Crystal; Space group; Case; measured; Functional; Remark; Result
Mo2WN3; Cmc21; -; -; DFT (r2SCAN); -; average volume per atom 10.0 A^3/atom
FeNbO₆Pb₂; P4/mmm, No. 123; ε_[001] = +1%, uniaxial; unstrained PbNb0.5Fe0.5O3 (alloy, rhombohedral perovskite, R3m): density = 8.47 g/cm³ (ceramic, 298 K, X-ray density, X-ray diffraction); DFT (PBE); not the ground state; "cell length a 3.978 angstrom; unit-cell edge length c 8.285 angstrom; mass per unit volume 8.349 g cm⁻³; average distance from each atom to its closest neighbor 2.131 angstrom; minimum first-shell distance around Fe 1.989 angstrom; longest Fe bond length in the first coordination shell 2.142 angstrom"
NbP₂Ta; Cm, No. 8; under biaxial strain of -0.8% in the (010) plane; -; PET-OMat-S (machine-learned potential); -; "strain energy 1.888 meV atom⁻¹; direction-averaged in-plane stress σip (positive for tension) -2.415 GPa"
O₆Sr₂TiZr; P4/mbm, No. 127; -; -; DFT (PBE); -; average volume per atom 13.3 A^3/atom
high quartz (O₂Si); -; under biaxial strain of +1.2% in the (0001) plane; -; SevenNet-0 (machine-learned potential); -; "strain energy 1.735 meV atom⁻¹; direction-averaged in-plane stress σip (positive for tension) 1.651 GPa"
CsF₁₃Sb₄; I4̄, No. 82; -; -; SevenNet-0 (machine-learned potential); -; heat of formation -2.42 eV atom⁻¹
CuO2; Cmcm; at 20 GPa; -; rev-vdW-DF2; -; "lattice parameter b 9.069 angstrom; mass per unit volume 6.355 g cm⁻³"
Si₅Ta₂Ti₂Zr; R3m, No. 160; -; -; PET-OMAD-S (machine-learned potential); -; heat of formation -0.41 eV atom⁻¹
Si₃V; Pm3̄n, No. 223; in the unit cell of VGe₃; -; DFT (PBEsol); -; "average distance from each atom to its closest neighbor 2.578 angstrom; average distance from the Si site to its 14 nearest neighbors 2.910 angstrom"
CHf₂S MAX phase; P6₃/mmc, No. 194; -; -; rSCAN; -; density of states N(E) averaged over approximately EF ± 0.2 eV 0.167 states/eV per atom
Al2AsSb; P-4m2; on the lattice of Al2PSb; -; hybrid DFT (HSE06); -; computed band-gap energy 1.37 eV
PbZnTe2; R-3m; -; -; DFT (PBEsol); -; average volume per atom 27.6 A^3/atom